Crystal, Symmetry, Theory, Bulk modulus [GPa]
ordered Lu2Sn0.5Si0.5S, I-4m2, r2SCAN, 76